{"compound": "wurtzite GaN", "space_group": "P63mc", "system": "F on N's site next to Mn on Ga's site, charge +1, spin 5/2, about Cs symmetry, nucleus: Ga with 4 N at 1.92 to 1.96 Å, 3.08 Å from the atom with the most spin, mean of 2 alike", "method": "PBEsol on HSE06 geometries", "remark": "the isotropic part lacks core polarization", "isotropic ⁶⁹Ga hyperfine coupling a [MHz]": 8.14, "axial ⁶⁹Ga hyperfine coupling b (A∥ = a + 2b) [MHz]": 0.74}
{"compound": "β-gallium(III) oxide", "space_group": "C2/m", "system": "complex of a substitutional Li impurity at the Ga site and a substitutional Cl impurity at the O site, charge +1, spin 1, on the Ga site with 4 O at a mean 1.84 Å and the O site with 3 Ga at a mean 1.91 Å, about Cs symmetry, nucleus: Ga with 6 O at 1.93 to 2.07 Å, 1.99 Å from the atom with the most spin, mean of 2 alike", "method": "hybrid DFT (HSE06)", "remark": "the isotropic part lacks core polarization", "isotropic ⁶⁹Ga hyperfine coupling a [MHz]": -29.0, "axial ⁶⁹Ga hyperfine coupling b (A∥ = a + 2b) [MHz]": -0.25}
{"compound": "GaAs (gallium arsenide)", "system": "complex of H at an interstitial site and a substitutional Se impurity at the As site, charge +1, spin 1/2, about C3v symmetry, nucleus: Ga with 4 As at 2.44 to 2.45 Å, 6.82 Å from the atom with the most spin, mean of 3 alike", "method": "DD-PBE0 on HSE06 geometries", "remark": "this charge is never the stable one; the isotropic part lacks core polarization", "isotropic ⁶⁹Ga hyperfine coupling a [MHz]": 35.6, "axial ⁶⁹Ga hyperfine coupling b (A∥ = a + 2b) [MHz]": 3.11}
{"compound": "zinc-blende GaP", "space_group": "F-43m", "system": "Mg on Ga's site next to a vacancy of P, charge +1, spin 1/2, about C3v symmetry, nucleus: Ga with 4 P at 2.36 to 2.39 Å, 3.67 Å from the atom with the most spin, mean of 3 alike", "method": "r2SCAN on HSE06 geometries", "remark": "this charge is never the stable one; the isotropic part lacks core polarization; in a test radical the isotropic part was over 25% off the all-electron value", "isotropic ⁶⁹Ga hyperfine coupling a [MHz]": 11.8, "axial ⁶⁹Ga hyperfine coupling b (A∥ = a + 2b) [MHz]": 1.75}